compound; space group; case; method; lowest zone-center optical phonon frequency (negative if imaginary) [cm^-1]
Mo₂P₃; P-6m2; (0001) plane strained biaxially by +0.75%; HISS; 156.2
Au₂SSe₃SiSr; P1; -; MACE-MPA-0 (machine-learned potential); 28.99
In4AsSb3; Pmm2; +2% biaxial strain in the (001) plane, other dimensions held; r2SCAN meta-GGA; 42.97
Al₂BaGeIn; Imm2; -; SevenNet-l3i5 (machine-learned potential); 27.20
Sr2BiTaO6; Fm-3m; -; GGA-PBEsol; -207.8
Ca₂LiPSe; P4/mmm; (001) plane strained biaxially by -4.5%, remaining dimensions unchanged; GGA-PBEsol; -83.87
Ge4SSeTe2; R3m; -1% biaxial strain in the (0001) plane; r2SCAN meta-GGA; 40.41
HfSSe; P2₁/m; -; r²SCAN+rVV10; 59.17